First-principles data

r2SCAN+rVV10 run on NaAuH3 (P-1) finished: electric field gradient Vzz at Au = -87.7 ×10²¹ V/m², EFG asymmetry (Au) = 0.02